{"compound": "Si2S3", "space_group": "R-3m", "system": "on the lattice of Ge2S3", "method": "rev-vdW-DF2", "lowest zone-center optical phonon frequency (negative if imaginary) [cm^-1]": 60.70}
{"compound": "PdAs2", "space_group": "C2/c", "method": "DFT-HSE06", "theoretical energy gap [eV]": 0.79}
{"compound": "CoPtF6", "space_group": "R-3", "system": "at 3 GPa", "method": "DFT-PBEsol", "net magnetic moment μ [μB per atom]": 0.38}
{"compound": "Ca2Au3Ga", "space_group": "Pmm2", "system": "on the lattice of Ba2Au3Ga", "method": "DFT-HSE06", "theoretical energy gap [eV]": 0.00}
{"compound": "Ta2Nb2Ru", "space_group": "I4/mmm", "method": "DFT-PBEsol", "lowest zone-center optical phonon frequency (negative if imaginary) [cm^-1]": 87.29, "phonon-limited basal-plane resistivity at 300 K [micro-ohm cm]": 8.625, "phonon resistivity ρph parallel to c at T = 300 K [micro-ohm cm]": 21.28, "electron-phonon interaction constant lambda": 0.337, "electron mean free path λ (300 K) [nm]": 10.10}
{"compound": "CsAcSeTe", "space_group": "R3m", "system": "-2.4% uniaxial strain along [0001]", "method": "DFT-HSE06", "lowest zone-center optical phonon frequency (negative if imaginary) [cm^-1]": 49.33}
{"compound": "SnSi2", "space_group": "I41/amd", "system": "+1.6% biaxial strain in the (110) plane, other dimensions held", "method": "DFT-HSE06", "theoretical smallest direct gap [eV]": 0.595}
{"compound": "NbMo2", "space_group": "Cmcm", "method": "PET-OMAD-S (machine-learned potential)", "formation energy from the elements [eV per atom]": -0.10}
{"compound": "Ca2ZrTiO6", "space_group": "C2/m", "method": "SevenNet-l3i5 (machine-learned potential)", "remark": "without LO-TO splitting", "highest phonon wavenumber at q = 0 (without LO–TO splitting) [cm^-1]": 776}
{"compound": "RuAu", "space_group": "P4/nmm", "system": "on the lattice of NiAu", "method": "DFT-r2SCAN", "remark": "without LO-TO splitting", "highest phonon wavenumber at q = 0 (without LO–TO splitting) [cm^-1]": 297}
{"compound": "Sr6S5Se", "space_group": "C2/m", "system": "+2.25% biaxial strain in the (001) plane", "method": "DFT-r2SCAN", "energy relative to the unstrained structure [meV per atom]": 8.049, "average in-plane stress (tensile positive) [GPa]": 1.986}
{"compound": "SrLiAs", "space_group": "P6_3/mmc", "method": "DFT-PBEsol", "incompressibility [GPa]": 43}
{"compound": "Ag5Pd", "space_group": "P-62m", "method": "DFT-HSE06", "N(E) within ~0.2 eV of EF [states/eV per atom]": 0.269}
{"compound": "β-Y2Si2O7", "space_group": "C2/m", "method": "DFT-r2SCAN", "remark": "without LO-TO splitting", "highest phonon wavenumber at q = 0 (without LO–TO splitting) [cm^-1]": 1082}
{"compound": "AuCuGa2O4", "space_group": "P-6m2", "method": "DFT-HSE06", "theoretical energy gap [eV]": 1.45}
{"compound": "Cs5AgO2Te", "space_group": "P4/mmm", "method": "DFT-PBEsol", "mean atomic volume [Å³/atom]": 37.6}
{"compound": "Ni6CoSb", "space_group": "P-6m2", "method": "DFT-PBEsol", "transverse acoustic velocity vT in polycrystalline form [km/s]": 2.845, "θD^el [K]": 421.7}
{"compound": "Au2AgZn", "space_group": "P4/mmm", "system": "at 4 GPa", "method": "PET-OMAD-S (machine-learned potential)", "mean atomic volume [Å³/atom]": 15.6}
{"compound": "Ti2RuCu", "space_group": "Fm-3m", "method": "r2SCAN+rVV10", "N(E) within ~0.2 eV of EF [states/eV per atom]": 0.727, "Fermi-surface average of vF [10⁵ m/s]": 3.286, "Drude plasma energy ħω_p averaged over directions [eV]": 3.905, "product of resistivity and electron mean free path, averaged over directions [10⁻¹⁶ Ω m²]": 11.15}
{"compound": "CaY2SnO6", "space_group": "R3", "system": "+1.5% biaxial strain in the (10-10) plane", "method": "DFT-HSE06", "lattice constant c [Å]": 15.17, "ρ [g/cm^3]": 5.097, "mean nearest-neighbour distance [Å]": 2.139, "minimum distance from O to its nearest neighbors [Å]": 2.067, "longest O bond length in the first coordination shell [Å]": 2.517, "out-of-plane strain normal to (10-10) [%]": -1.201}
{"compound": "Mg2LaTaSe6", "space_group": "R-3", "method": "PET-OMat-S (machine-learned potential)", "C44 [GPa]": 29.48, "polycrystalline Poisson's ratio ν (Hill average)": 0.289, "longitudinal sound speed in the polycrystalline material [km/s]": 3.933, "transverse acoustic velocity vT in polycrystalline form [km/s]": 2.142, "θD^el [K]": 238.9}
{"compound": "Bi2O2Te", "space_group": "I4/mmm", "method": "HISS", "mean atomic volume [Å³/atom]": 19.9}
{"compound": "TiNb2Co", "space_group": "Imm2", "method": "DFT-PBEsol", "lowest zone-center optical phonon frequency (negative if imaginary) [cm^-1]": 109.7}
{"compound": "Ag2NiSnS4", "space_group": "Fmm2", "method": "DFT-HSE06", "formation energy from the elements [eV per atom]": -0.41}